Simulation summary

1. Si dangling bond with back-bonds to two Si and one Ge near the interface between the HfO2/SiO2 bilayer and Si0.75Ge0.25(001) pseudomorphic to Si, 0.4 Å into the Si0.75Ge0.25 from interface 1, the upper (001) face of Si0.75Ge0.25 against SiO2, total charge 0, reaction: Si-H + H′2 → Si-H′ + HH′: HSE06 (remark: one path at one site in one model; this method missed its lab check) E(initial) w.r.t. isolated passivated site (q = 0) + gas-phase H2 -0.20 eV, ΔE of the final state (reference: passivated site alone at q = 0 and free H2) 0.15 eV
2. a Si dangling bond (backed by three O) near the interface of SiO2 on Si0.75Ge0.25(110) strained to Si, 4.3 Å into the amorphous SiO2 from interface 2, total charge 0, reaction: Si-H + H′2 → Si-H′ + HH′: HSE06 (remark: one path at one site in one model; this method missed its lab check) E(initial) w.r.t. isolated passivated site (q = 0) + gas-phase H2 0.17 eV, transition-state energy ETS referenced to the isolated neutral passivated dangling bond and H2(g) 2.73 eV, ΔE of the final state (reference: passivated site alone at q = 0 and free H2) 0.28 eV